DFT results

We ran TASK on V_O defect in the interface region of a-HfO2 on a-InGaZn4O7 (a-HfO2 side, 3.1 Å from interface 2, local coordination 3 Hf + 1 Zn) (remark: one site in one model; one charge is only metastable; a nearby site is lower; a lower state of another sort isn't counted; not converged with the cell's size; a lower structure may be missing; the same calculation in HSE06 missed its lab check) and found that its (+2/+1) charge transition level above the a-InGaZn4O7 VBM is 3.70 eV and its (+2/0) charge transition level above the a-InGaZn4O7 VBM is 3.35 eV.
We ran r2SCAN on V_O defect in the interface region of a-Al2O3 on a-InGaZn4O7 (layer: amorphous Al2O3, distance from interface 1: 4.1 Å, bonded atoms: 3 Al) (remark: one site in one model; one charge is only metastable; not converged with the cell's size; the same calculation in HSE06 missed its lab check) and found that its (+1/0) charge transition level above the a-InGaZn4O7 VBM is 2.13 eV.